When Rh3Sn [Pm-3m] (no spin) is calculated with DFT-r2SCAN, the mass per unit volume is 11.75 g/cm3, the cohesive energy per atom is 5.14 eV per atom and the Fermi-level density of states is 0.888 per eV per atom. When Ru2Pt [I4/mmm] is calculated with r2SCAN+rVV10, the mass per unit volume is 15.73 g/cm3, the energy relative to competing phases is 9 meV per atom, the cohesive energy per atom is 6.52 eV per atom and the Fermi-level density of states is 0.81 per eV per atom. We ran DFT-r2SCAN on Zr2Ni2Si3 [Cmcm] and found that its mass per unit volume is 6.22 g/cm3, its energy relative to competing phases is 47 meV per atom, its cohesive energy per atom is 5.78 eV per atom and its Fermi-level density of states is 0.36 per eV per atom. When Gd3CuO6 [P-1] is calculated with r2SCAN+U+rVV10, the mass per unit volume is 7.94 g/cm3 and the energy relative to competing phases is 23 meV per atom. We ran DFT-r2SCAN on Cs2Sn2O3 [Pnma] and found that its mass per unit volume is 4.71 g/cm3, its energy relative to competing phases is -68 meV per atom and its cohesive energy per atom is 3.92 eV per atom. As measured, it has a density of 4.84 g/cm³ (orthorhombic). When In24MoSi23O72 [C2] is calculated with DFT-r2SCAN, the mass per unit volume is 4.78 g/cm3, the energy relative to competing phases is 91 meV per atom and the cohesive energy per atom is 5.46 eV per atom. We ran vdW-DF-cx on rock salt lead telluride and found that its mass per unit volume is 8.23 g/cm3 and its energy relative to competing phases is -218 meV per atom. As measured, it has a density of 8.15 g/cm³ (altaite, 298 K). We ran DFT-HSE06 on Ca8Mn8GeSi7O32 [Cm] and found that its mass per unit volume is 3.54 g/cm3 and its energy relative to competing phases is 1 meV per atom. When Ca2Co2Br [P63/mmc] is calculated with DFT-r2SCAN, the mass per unit volume is 4.15 g/cm3, the energy relative to competing phases is 25 meV per atom, the cohesive energy per atom is 3.66 eV per atom and the Fermi-level density of states is 0.28 per eV per atom. When K2CuSb [Cmcm] is calculated with DFT-r2SCAN, the mass per unit volume is 3.37 g/cm3, the energy relative to competing phases is 14 meV per atom and the cohesive energy per atom is 2.45 eV per atom. When pyrochlore gadolinium ruthenate is calculated with DFT-r2SCAN, the mass per unit volume is 7.79 g/cm3, the energy relative to competing phases is -14 meV per atom and the cohesive energy per atom is 6.08 eV per atom. We ran DFT-r2SCAN on Cs2NaSmF6 [Fm-3m] and found that its mass per unit volume is 4.84 g/cm3 and its energy relative to competing phases is 0 meV per atom. We ran r2SCAN+rVV10 on kesterite Cu2ZnGeTe4 and found that its mass per unit volume is 6.02 g/cm3, its energy relative to competing phases is 11 meV per atom, its cohesive energy per atom is 3.21 eV per atom and its Fermi-level density of states is 0.01 per eV per atom. In experiments on Cu2ZnGeTe4 (stannite, I-42m), the density is 6.067 g/cm³ (300 K, X-ray). When Mg2HgZnSe4 [I-42m] is calculated with DFT-r2SCAN, the mass per unit volume is 5.03 g/cm3, the energy relative to competing phases is 14 meV per atom and the cohesive energy per atom is 2.93 eV per atom. We ran DFT-r2SCAN on BaGa4O7 [C2/c] and found that its mass per unit volume is 4.87 g/cm3, its energy relative to competing phases is 23 meV per atom and its cohesive energy per atom is 5.07 eV per atom. We ran DFT-r2SCAN on Zr7Pt10 [Cmce] and found that its mass per unit volume is 13.97 g/cm3, its energy relative to competing phases is -12 meV per atom, its cohesive energy per atom is 6.87 eV per atom and its Fermi-level density of states is 0.56 per eV per atom. When Sc5Bi4Se [I4/m] is calculated with r2SCAN+rVV10, the mass per unit volume is 7.44 g/cm3, the energy relative to competing phases is 31 meV per atom, the cohesive energy per atom is 4.43 eV per atom and the Fermi-level density of states is 0.30 per eV per atom. We ran DFT-r2SCAN on Rb3AuSn4 [Pmmn] and found that its mass per unit volume is 4.85 g/cm3, its energy relative to competing phases is -46 meV per atom and its cohesive energy per atom is 2.73 eV per atom. We ran DFT-r2SCAN on TbMg4O(BO3)3 [Cm] and found that its mass per unit volume is 4.09 g/cm3 and its energy relative to competing phases is 47 meV per atom. When Ga2Si2O7 [C2/c] is calculated with DFT-r2SCAN, the mass per unit volume is 4.20 g/cm3, the energy relative to competing phases is 27 meV per atom and the cohesive energy per atom is 5.71 eV per atom. We ran DFT-PBEsol on Ti5N2 [C2/c] and found that its mass per unit volume is 4.94 g/cm3, its energy relative to competing phases is 32 meV per atom and its Fermi-level density of states is 0.57 per eV per atom. We ran r2SCAN0 on BiMg15Si8O32 [R-3m] and found that its mass per unit volume is 4.06 g/cm3 and its energy relative to competing phases is 142 meV per atom. We ran DFT-r2SCAN on SmFe4Al8 [I4/mmm] and found that its mass per unit volume is 5.10 g/cm3, its energy relative to competing phases is -26 meV per atom and its Fermi-level density of states is 0.51 per eV per atom. We ran DFT-r2SCAN on MgAl2C2 [P-3m1] and found that its mass per unit volume is 3.08 g/cm3 and its cohesive energy per atom is 4.59 eV per atom.